Calculated properties

the reaction Pt(CH3)2(CO)2* → Pt(CH3)2(CO)* + CO* on Si-terminated PtSi(011) (axes b < a < c) precovered with 5.7 I per nm², 1.58 nm² cell by r2SCAN+rVV10//rev-vdW-DF2 (remark: the same calculation in rev-vdW-DF2 missed its lab check on clean surfaces' barriers; the barrier may be too high, as the path starts above the reactants' lowest state; no saddle was found on the path; it binds differently on the clean surface) → gas-referenced peak energy of the proposed pathway relative to that on the bare surface 1.70 eV